Calculated properties

a learned potential, on a structure that it relaxed and DFT didn't run on TiTaC2 in R-3m, partner: TiN(001), face: (1 0 4) finished: W_ad on TiN(001) (MLIP energies and relaxed geometry, no DFT relaxation) = 3.78 J m-2